Simulation summary

Crystal & Space group & Case & lab value & Theory & Remark & Magnetic moment per atom [μ_B/atom] \\
\hline
orthorhombic La$_{2}$NiSe$_{4}$ & Fmmm & - & - & r2SCAN0 & - & 0.00 \\
hexagonal Y$_{2}$Co$_{6}$Al$_{3}$B & P$\bar{6}$m2 & - & - & PBEsol+SOC & doubtful & 0.12 \\
FeIn2 & Fddd & - & - & PBEsol+SOC & not the ground state & 0.61 \\
orthorhombic Mo$_{2}$AlCo$_{5}$ & Amm2 & - & - & GGA-PBEsol & - & 0.06 \\
orthorhombic GdCu$_{2}$ & Imma & +3% biaxial strain in (001), no Poisson relaxation & - & HSE & - & 2.48 \\
hexagonal Ni$_{3}$Co & P6$_{3}$/mmc & (0001) in-plane biaxial strain of +2.4% & unstrained Co0.25Ni0.75 (alloy, fcc, Fm-3m): saturation moment per atom 0.876 μB (298 K) & r²SCAN & - & 1.06 \\
orthorhombic Fe$_{5}$Ir & Amm2 & strained +0.75% in shear between [100] and [001] & - & optB86b-vdW & doubtful & 0.00 \\
NbMn2S6 & C2/m & - & - & PBEsol+SOC & - & 0.58 \\
CoPt3Mn4 & C2/m & - & - & GGA-PBEsol & not the ground state & 1.98 \\
tetragonal Ca$_{4}$CuO$_{5}$ & I4/m & using the Ca$_{4}$AgO$_{5}$ cell parameters & - & SCAN+rVV10 & - & 0.10 \\
triclinic MnC18N5H16O4 & P-1 & +4.5% uniaxial strain along [001], other dimensions held & - & mBEEF & - & 0.09 \\
Mn5GaAl4 & P4/mmm & - & - & GGA-PBEsol & - & 0.92 \\
monoclinic DyIBr & P2$_{1}$/m & using the LaIBr cell parameters & - & r2SCAN+D3(BJ) & - & 1.45 \\
tetragonal Pd$_{2}$Co$_{3}$Pt$_{2}$Ni & I$\bar{4}$m2 & using the Fe$_{2}$Co$_{3}$Pt$_{2}$Ni cell parameters & - & GGA-PBEsol & - & 0.93 \\
AuCrTe2 & Cm & - & - & HSE & not the ground state & 0.00 \\
tetragonal Co$_{6}$PtPd & P4/mmm & uniaxial [110] strain of +3.6%, laterally clamped & - & LDA & - & 1.41 \\
MnAu2Ag6 & P-1 & +1% uniaxial strain along [100] & - & r²SCAN & - & 0.49 \\
NbCo2 & P63/mmc & -1.5% uniaxial strain along [0001], other dimensions held & - & HISS & - & 1.52 \\
CsK2RhO2 & I4/mmm & +3% biaxial strain in the (001) plane & - & mBJ & - & 0.33 \\
orthorhombic Sr$_{3}$LaRuZnO$_{8}$ & Amm2 & - & - & r²SCAN & - & 0.21 \\
MnFe2Pt2Co & P4/mmm & - & - & GGA-PBEsol & - & 1.97 \\
orthorhombic Co$_{2}$Pd$_{3}$Pt$_{3}$ & Fmmm & - & - & GGA-PBEsol & not the ground state & 0.00 \\
hexagonal PuZn$_{2}$ & P6/mmm & - & - & GGA-PBEsol & - & 1.80 \\
HfCo2P2 & I4/mmm & - & - & PBEsol+SOC & - & 0.18 \\
tetragonal Co$_{2}$B & I4/mcm & (001) in-plane biaxial strain of +2.4% & unstrained Co2B (Al2Cu type, I4/mcm): saturation moment per atom 0.507 μB (bulk magnetic measurements) & GGA-PBEsol & - & 0.60 \\
Ni3Fe & I4/mmm & on the lattice of Ni3Al & unstrained Ni3Fe (Cu3Au type, Pm-3m): saturation moment per atom 1.2 μB (ordered, approximate) & MS1 & - & 1.29 \\
trigonal Co$_{3}$Pd$_{2}$Fe$_{3}$ & P3m1 & - & - & HSE12s & - & 2.04 \\
tetragonal MnNi$_{3}$Pt & I4mm & - & - & HSE & not the ground state & 1.34 \\
Sc3CoMn2 & P4/mmm & - & - & PBEsol+SOC & - & 0.69 \\
cubic IrMn$_{7}$ & Fm$\bar{3}$m & - & - & GGA-PBEsol & doubtful & 0.18 \\
cubic FeCo$_{7}$ & Fm$\bar{3}$m & (001) in-plane biaxial strain of +2% & - & MS-B86bl & - & 1.88 \\
orthorhombic Ca$_{2}$Co$_{2}$CuO$_{5}$ & Amm2 & (001) in-plane biaxial strain of +2% & - & GGA-PBEsol & - & 0.38 \\